r2SCAN meta-GGA predicts that zircon-type EuCrO4 has a permittivity at 633 nm (ε1) of 4.5 and a permittivity at 633 nm (ε2) of 0.63.
r2SCAN meta-GGA predicts that tetragonal Mg2Ir5InSi2 [P4/mbm, No. 127] has a permittivity at 633 nm (ε1) of -3.7 and a permittivity at 633 nm (ε2) of 15.
r2SCAN meta-GGA predicts that tetragonal Y2Zn7Ga [P-4m2, No. 115] has a permittivity at 633 nm (ε1) of -2.5 and a permittivity at 633 nm (ε2) of 11.
r2SCAN meta-GGA gives tetragonal Mg2In8Ga [P4/mmm, No. 123] a permittivity at 633 nm (ε1) of -40 and a permittivity at 633 nm (ε2) of 20.
r2SCAN+rVV10 gives tetragonal Ba2Pt3AgSb4 [P-4m2, No. 115] a permittivity at 633 nm (ε1) of -0.52 and a permittivity at 633 nm (ε2) of 8.9.
r2SCAN meta-GGA gives orthorhombic SrIn3 [Pmmn, No. 59] a permittivity at 633 nm (ε1) of -4.0 and a permittivity at 633 nm (ε2) of 25.
r2SCAN meta-GGA predicts that cubic EuAl2 [Fd-3m, No. 227] has a permittivity at 633 nm (ε1) of -2.1 and a permittivity at 633 nm (ε2) of 21.
r2SCAN meta-GGA predicts that tetragonal Cr5MnSi2 [P-4m2, No. 115] has a permittivity at 633 nm (ε1) of 2.3 and a permittivity at 633 nm (ε2) of 34.
r2SCAN meta-GGA gives tetragonal Y2Au3Al4Si [P-4m2, No. 115] a permittivity at 633 nm (ε1) of 0.93 and a permittivity at 633 nm (ε2) of 18.
r2SCAN meta-GGA predicts that orthorhombic MnRh2As [Immm, No. 71] has a permittivity at 633 nm (ε1) of 6.4 and a permittivity at 633 nm (ε2) of 20.
r2SCAN meta-GGA predicts that orthorhombic Y6Ag5 [Immm, No. 71] has a permittivity at 633 nm (ε1) of -4.6 and a permittivity at 633 nm (ε2) of 8.4.
r2SCAN meta-GGA gives κ-Zr9Mo4O3 a permittivity at 633 nm (ε1) of 0.48 and a permittivity at 633 nm (ε2) of 27.
r2SCAN meta-GGA gives orthorhombic Y2RhIrAl4 [Amm2, No. 38] a permittivity at 633 nm (ε1) of -3.4 and a permittivity at 633 nm (ε2) of 17.
r2SCAN meta-GGA predicts that rhombohedral Ca2Pt3As [R-3m, No. 166] has a permittivity at 633 nm (ε1) of -7.7 and a permittivity at 633 nm (ε2) of 13.
r2SCAN meta-GGA gives orthorhombic ordered HfGa0.5Al2.5 [Pbam, No. 55] a permittivity at 633 nm (ε1) of -2.9 and a permittivity at 633 nm (ε2) of 12.
r2SCAN meta-GGA predicts that Cu3Si [Pmmm] has a permittivity at 633 nm (ε1) of -12 and a permittivity at 633 nm (ε2) of 15.